{"compound": "Ru(0001)-p(2×2)-O (θ = 1/4, hcp sites)", "system": "surface Ru atom (bonded to 9 Ru, and to O of the adsorbate; 1.2 Å below the adsorbate-free surface's top heavy atom) beside intact adsorbed SiMe3(OH), surface coverage 0.99 nm⁻²", "method": "r2SCAN+rVV10", "smallest bonded Ru–Ru distance [Å]": 2.57, "length of the longest ruthenium–ruthenium bond [Å]": 2.72, "ruthenium–oxygen bond distance to the adsorbate [Å]": 2.22}